Ru4VSc3 in No. 123; optB88-vdW (remark: doubtful: it includes the strain energy of another functional's geometry); formation energy from the elements: -0.57 eV atom⁻¹
ZnRh4La2Ge3 in No. 115, neutral La vacancy (V_La), 30-atom cell, μ_i = μ_i(pure element); PBEsol; formation enthalpy: 4.28 eV
AcOCl in No. 129, neutral Cl vacancy (V_Cl), 24 atoms per supercell; PBEsol; total spin magnetic moment of the cell: 0.999 μB; largest atomic spin magnetic moment: 0.030 μB
(11-20)-oriented LuCsTe2 surface in No. 194, 11.0 Å slab; r2SCAN; ionization potential (IP): 4.16 eV
ZnAl3Mn4 in No. 139; r2SCAN; formation energy from the elements: -0.25 eV atom⁻¹
(100)-oriented VZnAgO4 surface in No. 82, 12.6 Å slab; mBEEF; computed minimum direct energy gap: 2.679 eV
AlGaSb2 in No. 122; HSE06; unit-cell parameter a: 6.155 Å; unit cell dimension c: 12.31 Å; calculated density: 4.845 g cm⁻³; mean nearest-neighbor separation: 2.663 Å; shortest interatomic distance: 2.660 Å
MgCdHg2Te4 in R3m, Al substituting for Cd, 1 in 4; LDA (remark: doubtful: it includes the strain energy of another functional's geometry); substitution energy: 0.35 eV
Ti3Ta2C5 in No. 71; PET-OMat-S (machine-learned potential); lowest optical phonon frequency at Γ (imaginary shown as negative): 103.8 cm-1
PtSn2S6 in No. 148; HSE06+D3; unit-cell parameter a: 6.234 Å; unit cell dimension c: 17.67 Å; calculated density: 5.234 g cm⁻³; mean nearest-neighbor separation: 2.413 Å; mean layer spacing: 5.890 Å
ScY2Mg3 in No. 123; PET-OMAD-S (machine-learned potential); lowest optical phonon frequency at Γ (imaginary shown as negative): 88.27 cm-1
Al4In2P5As in No. 156, Sn dopant on an In site (Sn_In) (site 1 of 2), doped with 25% tin; LDA (remark: doubtful); total spin magnetic moment of the cell: 0.222 μB; largest atomic spin magnetic moment: 0.041 μB